Simulation summary

BiSc2InN4 (P4/mmm) was studied in WC, where its density of electronic states g(E) within roughly 0.2 eV on either side of the Fermi level equals 0.129 states/eV per atom.

Within PBE, HfTiN2 (P4/mmm) (at 10 GPa) is found to have a density of electronic states g(E) within roughly 0.2 eV on either side of the Fermi level of 0.377 states/eV per atom and a mean Fermi speed of 7.905 10⁵ m/s.

Within LDA, FePt2NiSi2 (R-3m) is found to have a density of electronic states g(E) within roughly 0.2 eV on either side of the Fermi level of 0.572 states/eV per atom, a spin polarization around the Fermi energy of -39.78 % and a maximum local spin moment of 2.764 μ_B.

W2CSi (P-6m2) was studied in PBEsol, where its density of electronic states g(E) within roughly 0.2 eV on either side of the Fermi level equals 0.324 states/eV per atom, its mean Fermi speed equals 4.887 10⁵ m/s, its Hill shear modulus equals 178.2 GPa, its isotropic Young's modulus in the Voigt–Reuss–Hill (VRH) scheme equals 446.4 GPa, its C11 equals 463.2 GPa and its C12 equals 189.3 GPa.